With r2SCAN+rVV10, we obtain for the reaction Sc* + 3 F* + Zn(C2H5)2(g) → Sc vacancy + ScF2(C2H5)(g) + ZnF(C2H5)(g) at a top Sc atom (originally bonded to 5 F) on ScF3(100) at its fivefold site (1.62 nm² cell) (remark: this method missed its lab check on which materials etch; the vacancy's form may be peculiar to r2SCAN+rVV10) a net reaction energy per atom removed of 6.66 eV. With ωB97X-D3(BJ), we obtain for the reactant complex of the gas-phase abstraction NbCl5 + SiCl3 → NbCl4 + SiCl4 (doublet) an entropy relative to the separated reactants at 298 K and 1 bar of -158.7 J/(mol K), a length of the additional Nb-Cl bond between the two reactants of 2.86 Å, a Mayer bond index of the additional Nb–Cl bond joining the two reactants of 0.34, a Hirshfeld partial charge summed over the first reactant's atoms of -0.06 e and a total spin population on the atoms of the first reactant of 0.10. Calculations on HfI4 adsorbed on a full inhibitor layer of trimethoxy(propyl)silane (bound by Si(nPr)(OMe)3 + H* → SiC5H13O2* + CH4O; 2.8 per nm²) on a-SiO₂ (4.1 OH/nm²) (lateral cell area: 1.45 nm²) with rev-vdW-DF2//r2SCAN+rVV10 (remark: not checked against measurements; one patch of a glass that a learned potential made; the slab has a lower form) yield a molecular adsorption energy (negative if bound) of -0.45 eV. With ωB97M-V//ωB97X-D3(BJ), we obtain for the product complex of the gas-phase abstraction MoOCl3 + SiH3 → MoOCl2 + SiH3Cl (triplet) (remark: not checked against measurements) a H(298 K) − ΣH(free reactants, 298 K) of -179.1 kJ mol⁻¹. Calculations on iron substituting for silicon in alpha-Si₃N₄ (P31c, no. 159) (Wyckoff position 6c, coordinated by 4 N at an average distance of 1.74 Å) with r2SCAN with HSE06 band edges (remark: such peaks were too low in GaN; this method missed its lab check on levels) yield a PL peak position for radiative hole capture by the -2 charge state of 3.74 eV. Calculations on aqueous Si-Ge scission with F⁻ as the etching species (Si(GeH₃)₃-GeH₃ cluster for SiGe) (explicit solvation by 3 further H2O, 1 mol dm⁻³ etchant, by an associative mechanism) with ωB97M-V/C-PCM//B3LYP-D4 (remark: this method missed its lab check) yield a G(reactant complex) − G(separated reactants) at 25 °C of 43.8 kJ mol⁻¹, a ΔG_TS1 relative to the sum of the isolated reactants (Si–F bond making, T = 25 °C) of 60.4 kJ mol⁻¹, a free-energy difference at 25 °C (first intermediate, an adduct, minus separated reactants) of 50.0 kJ mol⁻¹, a relative free energy of the bond-cleaved second intermediate bearing a new group on its center (25 °C, sum of isolated reactants set to zero) of 81.0 kJ mol⁻¹, a third transition-state free energy at 25 °C for silicon–oxygen bond formation with hydrogen transfer, referenced to infinitely separated reactants of 93.9 kJ mol⁻¹ and a free energy of the product complex with respect to the isolated reactants at 25 °C of -9.2 kJ mol⁻¹. With ωB97X-D3(BJ), we obtain for gaseous MoO2(Me-amd)2⁺ (doublet, cation of: bis(N,N'-dimethylacetamidinato)dioxomolybdenum) a shortest central atom–ligand distance d(Mo–O) of 1.664 Å, a maximum Mo–O distance (central atom to ligand) of 1.674 Å, a shortest central atom–ligand distance d(Mo–N) of 2.026 Å, a maximum Mo–N distance (central atom to ligand) of 2.506 Å, a smallest N–Mo–N bond angle of 54 ° and a maximum N–Mo–N valence angle of 143 °. With rev-vdW-DF2, we obtain for an ordered monolayer of the phosphonic acid C8H19O3P (R-PO(OH)2 → RPO3H* + ½ H2, R = octyl) on clean Cu(100) (surface density 3.94 molecules per nm², 1 in each cell) (remark: this kind of calculation missed its lab check; such tilts were far too large) a polar angle of the tail axis measured from the substrate normal of 49 °. With optB88-vdW//r2SCAN+rVV10, we obtain for MoO2Cl2 adsorbed on a full inhibitor layer of isopropanol (bound by iPrOH → C3H7O* + ½ H2; 3.9 per nm²), less one molecule per cell, on clean Mo(110) (lateral cell area: 1.54 nm²) (remark: not checked against measurements; the inhibitors move aside, over an unknown barrier) a molecular adsorption energy (negative if bound) of -4.09 eV. Calculations on the nearest metal to an H on metal at an O vacancy holding one H (charge -1; with two electrons trapped on metals) in a-InGaZnO (In:Ga:Zn = 1:3:2) with r2SCAN ΔSCF (remark: not checked against measurements; a learned potential made the glass; without the cell's charged background, about 0.2 eV higher per unit of positive charge; some sites may ionize in a larger cell; some sites include a lasting rearrangement of the glass; most sites are probably less stable than at charge +1) yield a site-averaged Ga 2p CLS (10 Ga sites, site BE minus mean Ga BE in the defect-free film) of -0.15 eV, a lowest shift in Ga 2p core-electron binding energy (ΔCEBE) among 10 gallium sites, measured from the gallium mean in the defect-free film of -0.46 eV, a Ga 2p chemical shift with respect to the average Ga 2p binding energy in the defect-free film, highest of 10 sites where that atom is gallium of 0.11 eV, a Ga 2p XPS binding energy shift from the gallium average of the defect-free film, mean of the 7 sites coordinated to 3 O and 1 H of -0.21 eV and a Ga 2p XPS binding energy shift from the gallium average of the defect-free film, mean of the 3 sites coordinated to 4 O and 1 H of -0.03 eV. Calculations on rhenium at a substitutional site in Ge with r2SCAN with HSE06 band edges (remark: a further charge may be stable; this method missed its lab check) yield a highest stable defect charge state of 0.00 e and a lowest stable charge state q of -1 e. With B2GP-PLYP-D3(BJ)//ωB97X-D3(BJ), we obtain for the gas-phase dissociative electron attachment e⁻ + TiF4 → TiF3⁻ + F (remark: not checked against measurements) a 0 K thermochemical limit for the reaction of 4.79 eV. With RPBE on rescaled r2SCAN geometries, we obtain for an unsupported 1.15-nm-thick nanosheet with (111) faces, made of Al (Fm3̄m, no. 225) (5 atomic planes, ordered array of 7.3 F adatoms per nm² on the upper surface) (remark: not checked against measurements) a surface binding energy per adsorbed F atom with respect to ½ F₂ (negative if favourable, not ZPE-corrected) of -3.82 eV. Calculations on the reaction [C6H6N]* + Hf(NMe2)4 → NMe2* + [C6H6N]Hf(NMe2)3 (Hf(NMe2)4 = tetrakis(dimethylamido)hafnium) at a full inhibitor layer of aniline (bound by aniline + OH* → C6H6N* + H2O; 4.2 per nm²), less one molecule per cell, on Cu2O(100) with 5.6 bridging OH per nm² (a model of copper's native oxide) (1.43 nm² cell, gas at 10 Pa) with transition-state theory on rev-vdW-DF2//r2SCAN+rVV10 (remark: not checked against measurements; a higher saddle may lie on the way; an unconfirmed saddle; with estimated vibrations) yield a log k (base 10, k in s⁻¹) for the surface reaction from the adsorbed state at 250 °C of -16.4. With RPBE, we obtain for a regular Al-O bond near the interface of orthorhombic Hf0.5Zr0.5O2(100) on amorphous Al2O3 (1.1 Å into the amorphous Al2O3 from interface 1, total charge 0, reaction: Al-O + H2 → Al-H + H-O) (remark: one path at one site in one model; an end point may not be fully relaxed; not checked against measurements) a forward barrier height of 0.58 eV, an activation energy of the reverse reaction of 0.19 eV and a reaction energy of 0.39 eV. Calculations on surface decomposition of Al(C₂H₅)F₂* to Al(C₂H₅)F* + F* on the Al termination of RuAl(100) with optB88-vdW//rev-vdW-DF2 (remark: this method puts whole depositions too far uphill) yield a surface reaction energy ΔE, each adsorbate in its own cell of 0.79 eV. With DFT (r2SCAN), we obtain for BaAg₅ (P6/mmm, no. 191) (remark: not checked against measurements) a total Fermi surface area, summed over both spins of 21.0 Å⁻², an average carrier speed at the Fermi level of 7.89 ×10⁵ m/s and a DOS at EF of 0.602 states/(eV atom). With transition-state theory on HSE06-D3(BJ)//r2SCAN+rVV10, we obtain for tricarbonyl(trimethylenemethane)ruthenium adsorbed on a full inhibitor layer of acetylacetone (enol) (bound by Hacac + OH* → C5H7O2* + H2O; 2.8 per nm²) on wurtzite CoO(0001) with 5.7 bridging OH per nm² (a model of cobalt's native oxide) (1.40 nm² cell) (remark: not checked against measurements; with estimated vibrations) a 150 °C rate constant for desorption as the intact molecule, as log10(k/s⁻¹) of 12.6. With LAK on r2SCAN geometries, we obtain for an O atom (bonded to 1 In and 2 Ga; 3.08 Å from the defect) at an O vacancy holding one H (charge -1; as H on metal; the missing O was bonded to 2 In and 2 Zn; nearest metals Zn at 1.8 Å, In at 2.1 Å, Zn at 2.1 Å, In at 2.4 Å and Ga at 3.3 Å) in amorphous InGaZnO4 (cooled at 270 K/ps) (remark: such values missed their lab check; a learned potential made the glass; it may ionize in a larger cell; metals trap two of the electrons, and in HSE06 such forms are almost never as stable as charge +1) a C_Q (e²qQ/h) of ¹⁷O of 4.64 MHz. Calculations on tetragonal P42/nmc Hf₀.₅Zr₀.₅O₂ with Er substituting 6.25% of the cation sites and charge-compensating vacancies on 1.56% of the O sites (epitaxially strained to the (111) plane of the polar phase at +2% biaxial strain, in its own lowest-energy orientation, single Hf₁₅Zr₁₅Er₂O₆₃ SQS) with r2SCAN+rVV10 (remark: this method missed its lab check; the tetragonal cell is distorted, and is tetragonal only on average; functionals disagree widely) yield an εr^S (static, mean) of 35.5, a static permittivity normal to the film at fixed strain, with its fourfold axis at about 55° to the film's normal of 26.4, a smallest principal static relative permittivity, strain-clamped of 19.8, an intermediate principal component of the static permittivity tensor (clamped) of 31.4 and a largest principal static relative permittivity ε^S of 55.4. Calculations on an ordered alloy with Sc substituting for 1 of 4 Al atoms in AlN (P6₃mc, no. 186) (wurtzite-type, uncharged Al₃ScN₄ cell in space group P3m1 with full (0001) monolayers of Sc, [0001] tensile loading with all other stresses relaxed to zero) with RPBE (remark: not checked against measurements; earlier instabilities weren't tested) yield a tensile σ_ideal (first true-stress peak) of 29.3 GPa, an engineering tensile strain at peak stress of 15 % and a Δσ_ideal/σ_ideal(pure host) of -17.5 %. With rev-vdW-DF2, we obtain for Ni/Si-terminated NiSi(111) with adsorbed Ni(CO) a q_ads (Bader) of -0.31 e, an adsorption-induced work function shift Δφ for a surface area of 1.16 nm² per adsorbate of 0.14 eV and a wavenumber of the stiffest harmonic adsorbate mode of 2021 1/cm. With optB88-vdW//r2SCAN+rVV10, we obtain for the reaction C5H7O2* + H2O → Hacac + OH* at a full inhibitor layer of acetylacetone (enol) (bound by Hacac + OH* → C5H7O2* + H2O; 3.0 per nm²) on hydroxylated monoclinic ZrO₂(1̄11) facet bearing 4.5 bridging OH groups per square nanometer (lateral cell area: 1.33 nm²) (remark: r2SCAN+rVV10 missed its lab check on layers' densities and losses) an activation barrier relative to the adsorbed state of 1.44 eV, an energy of the transition state with respect to the separated reactants of 0.66 eV and an overall reaction energy, separated reactants to separated products of 1.00 eV. With vdW-DF2, we obtain for NH3 adsorbed on bare cubic TaN(100), distorted (coverage 0.65 per nm², intact) (remark: the same calculation in r2SCAN+rVV10 missed its lab check; the thin slab distorts; the surface is metastable, as it has a lower form) a ΔE_ads (negative means binding) of -1.17 eV.